DFT results

- PF3 on Al-precovered (7.4 nm⁻²), Al-terminated RuAl(100), 1.07 nm² cell: rev-vdW-DF2 d_min(P–Al), adsorbate P to surface Al 2.52 Å, F–P bond length in the adsorbate 1.58 Å